1. H⁻ + Rh(PF3)4⁺ ion-pair channel of gas-phase RhH(PF3)4 under electron impact: r²SCAN-D4//ωB97X-D3(BJ) (remark: not checked against measurements) thermochemical threshold energy at 0 K 9.38 eV